Calculated properties

crystal  symmetry  system  functional  remark  A_iso(¹⁷⁷Hf) [MHz]  ¹⁷⁷Hf anisotropic hyperfine parameter b (A∥ = a + 2b) [MHz]
monoclinic hafnium(IV) oxide  P2_1/c  Hf_i defect, charge +1, spin 1/2, about C1 symmetry, nucleus: Hf with 7 O at 2.11 to 2.47 Å and 2 Hf at 2.56 to 2.72 Å, part of the defect and with the most spin  PBEsol on HSE06 geometries  hardly checked against measurements for such a metal; the orbital term is left out, and may be large; the isotropic part lacks core polarization  142  14.9